DFT results

* AlAsO4 (space group Cmmm): vdW-DF-cx (remark: doubtful: it includes the strain energy of another functional's geometry) formation energy -1.96 eV per atom [observed: AlAsO4 (P3121): formation enthalpy -1431.1 kJ/mol (298.15 K)]
* monoclinic W₃Mo₂S₅Se₅ (space group Cm, No. 8): MACE-MPA-0+D3(BJ) (machine-learned potential) formation energy -0.79 eV per atom
* rhombohedral Ge₃Te₄ (space group R3̄m, No. 166), 2D sheet, 1 layer: PET-OMat-S (machine-learned potential) (remark: doubtful: it includes the strain energy of another functional's geometry) formation energy -0.03 eV per atom
* Li2YO6I (space group R-3): LDA (remark: doubtful: it includes the strain energy of another functional's geometry) formation energy -1.99 eV per atom
* tetragonal Zr₂Co₂Au (space group P4/mbm, No. 127): HSE06 (remark: doubtful: it includes the strain energy of another functional's geometry) formation energy -0.18 eV per atom
* trigonal SrLaIr₂Ga₂ (space group P3̄m1, No. 164): OFR2 (remark: doubtful: it includes the strain energy of another functional's geometry) formation energy -0.68 eV per atom
* tetragonal Fe₃CoNi (space group P4mm, No. 99): vdW-DF-C09 (remark: doubtful: it includes the strain energy of another functional's geometry) formation energy 0.03 eV per atom
* orthorhombic silver antimony sulfide (space group Pnma, No. 62): PET-OMAD-S (machine-learned potential) formation energy -0.21 eV per atom [observed: AgSbS2 (phase not stated): formation enthalpy -103 kJ/mol (298 K, EMF)]
* cubic Ca₈PN₄ (space group F4̄3m, No. 216): r2SCAN (remark: doubtful: it includes the strain energy of another functional's geometry) formation energy -0.94 eV per atom
* orthorhombic Zr₆BiSb₂O₆ (space group Fmmm, No. 69): PBEsol (remark: doubtful: it relaxed to a cell whose proportions differ from the given one's by over 8%) formation energy -2.35 eV per atom
* Ag2SnS2Se (space group Cmc21): r2SCAN formation energy -0.31 eV per atom
* monoclinic Cu₂BiF₈ (space group C2/m, No. 12): optB88-vdW (remark: doubtful: it includes the strain energy of another functional's geometry) formation energy -1.85 eV per atom
* orthorhombic Ba₃CaTe₂Se₂ (space group Cmmm, No. 65): PBEsol formation energy -1.83 eV per atom
* trigonal MgYNi₂Ga₂ (space group P3̄m1, No. 164): vdW-DF2 (remark: doubtful: it includes the strain energy of another functional's geometry) formation energy -0.43 eV per atom
* CuNiCo6Al4 (space group I4/mmm): HSE06 (remark: doubtful: the cell isn't fully relaxed) formation energy -0.33 eV per atom
* BaIr2 (space group P4332): HSE06 (remark: doubtful: it includes the strain energy of another functional's geometry) formation energy -0.25 eV per atom